Calculated properties

## HfZrO₄ (Pc, #7), titanium–lanthanum defect pair (TiHf–LaHf), polar orthorhombic phase, Hf and Zr in alternate (001) planes, charge -1, atom: O with 1 Hf at 2.05 Å, 2 Zr at 2.08 to 2.15 Å and 1 Ti at 2.58 Å, 2.6 Å from the defect
PBEsol ΔSCF on r2SCAN geometries results
remark: such values missed their lab check
O 1s binding energy shift with respect to the corresponding site in the pristine bulk: -0.56 eV
O 1s core-level binding energy shift relative to the average over O sites in the perfect crystal: -0.33 eV

## amorphous In-Zn oxide (In:Zn = 5:1), O atom (neighbours In at 2.10 Å (which has 5 O), In at 2.22 Å (6 O), In at 2.28 Å (6 O), In at 2.31 Å (5 O); 2.45 Å from the defect) at an O vacancy holding one H (charge +1; as H on metal; the missing O was bonded to 3 In and 1 Zn; nearest metals In at 1.8 Å, In at 2.0 Å, Zn at 2.2 Å, In at 2.4 Å and In at 3.4 Å)
LAK ΔSCF on r2SCAN geometries results
remark: not checked against measurements; a learned potential made the glass; includes a lasting rearrangement of the glass; without the cell's charged background, about 0.2 eV higher per unit of positive charge
ΔBE(O 1s) relative to the O mean in the defect-free film: 0.02 eV

## all-amorphous HfO₂-on-InGaZnO₄ stack, O atom (bonded to 1 H at 0.97 Å and 2 Hf at 2.09 to 2.22 Å; bonded to the added H; 6.0 Å into the amorphous HfO2 from the interface) at an O vacancy with added 2 H (charge +4; 5.3 Å into the amorphous HfO2 from the interface) in a stack
r2SCAN ΔSCF on HSE06 geometries results
remark: atoms' shifts narrowly missed their lab check; one small model of the interface; includes a wider rearrangement of the stack; the passivant doesn't stay bonded at the defect
O 1s chemical shift relative to the same atom in the absence of the defect: 2.31 eV

## SiO₂ on (001) silicon under 1.5% in-plane biaxial compression, O atom (bonded to 2 Si at 1.60 to 1.64 Å with an angle of 142°; 2.7 Å from the defect's centre; 1.7 Å into the Si from the interface) at interstitial O (charge 0; 0.1 Å into the Si from the interface) in a stack
HSE06 ΔSCF results
remark: atoms' shifts narrowly missed their lab check; one small model of the interface; includes this model's interface dipole
O 1s chemical shift from the average binding energy in the bulk-like region of the amorphous SiO₂ in the absence of the defect: -1.32 eV